Calculated properties

[scalar-relativistic r2SCAN] isolated O⁰–Ru⁰ atom pair, lowest electronic state located, positive if the negative end points away from Ru: dipole moment (0.45 Å apart) = -1.18 D, dipole moment (0.5 Å apart) = -2.43 D, dipole moment (0.6 Å apart) = -2.17 D, dipole moment (0.7 Å apart) = -4.54 D, dipole moment (0.8 Å apart) = -4.90 D, dipole moment (0.9 Å apart) = -4.67 D